hcp Cu (P63/mmc) | PBEsol | frequency of the lowest Γ-point optical mode (negative values denote imaginary frequencies): 109.1 cm⁻¹
Sr3ZrRhO7 (I4mm) | HSE06 | total magnetic moment per atom: 0.08 μB per atom
Co3Cu (I4/mmm), +0.8% biaxial strain in the (110) plane | MEAM (force field) | volume per atom: 11.5 Å³/atom
Mn3PtN (P-4m2), -3.6% biaxial strain in the (001) plane | rSCAN | total magnetic moment per atom: 0.00 μB per atom
CeOSe (F-43m) | LDA | ΔE_f: -1.97 eV/atom
Nb5MoC3N3 (P3m1), +0.75% biaxial strain in the (0001) plane | r²SCAN | a-axis lattice constant: 3.035 Å | c-axis lattice parameter: 16.44 Å | theoretical density: 8.085 g/cm3 | nearest-neighbor distance averaged over all atoms: 2.193 Å | smallest first-neighbour distance of niobium: 2.168 Å | maximum distance from Nb to its first-shell neighbors: 2.316 Å
Mg3Zn2Cd3S8 (Pm) | rSCAN | direction-averaged hole mass m_h (harmonic mean): 0.583 mₑ
Li3Fe2SnO6 (P-1) | PBE+U | volume per atom: 10.0 Å³/atom